DFT results

According to DFT (PBE), the (10-10) surface of YF₃ (yttrium fluoride) (P-3m1, trigonal) (17.0 Å thick film) has an ionization energy of 8.73 eV.
According to DFT-LDA, fluorite-type cobalt disilicide (Fm-3m, cubic) has a density of states within about 0.4 eV of the Fermi level of 0.337 states/eV per atom.
According to DFT (PBEsol), a neutral missing N atom (V_N) (site 5 of 8) in GeSi₅N₈ (Pm, monoclinic) (periodic cell with 28 atoms) has a mean outward shift of the defect site's first shell of neighbours of -0.052 Å and a largest shift of a host atom of 0.079 Å.
According to DFT (PBE), the (010) surface of GeSi2C2Sn (Cm) (3.4 Å film) has a surface energy of 0.82 J/m2.
According to rev-vdW-DF2, SnPtSSe₃ (C2/m, monoclinic) has a formation energy of -0.39 eV/atom.
According to DFT (PBE), a neutral Si-on-Ge antisite (Si_Ge) in Pt₄GeSi₃ (Pmc2₁, orthorhombic) (periodic cell with 32 atoms) has a density of states within about 0.4 eV of the Fermi level of 0.264 states/eV per atom.
When MgCl2 (hexagonal, R-3m) is measured, the formation enthalpy is -641.3 kJ/mol (298 K). According to DFT-LDA, β-magnesium chloride (remark: doubtful: it includes the strain energy of another functional's geometry) has a formation energy of -2.09 eV/atom.
According to DFT (PBE), the (11-20) MgCd₃S₂Te₂ surface (R3m, rhombohedral) (4.3 Å thick film) has an electron affinity of 3.23 eV.
According to DFT (PBE), the (010) W₂GeSi₃ surface (Amm2, orthorhombic) (9.2 Å thick film) (remark: doubtful) has a density of states within about 0.2 eV of the Fermi level of 0.508 states/eV per atom.
According to DFT-LDA, a 2D slab of Re₃Se₄Cl (P-1, triclinic) (2-layer stack) has an ionization energy of 6.42 eV.
At the hybrid DFT (HSE06) level, a sheet of Sb2SSeTe (P21/m) (1 layer) shows a calculated smallest direct gap of 1.305 eV.
At the PET-OMat-S (machine-learned potential) level, TiMoSi₂ (Pmn2₁, orthorhombic) shows a bulk modulus of 171 GPa.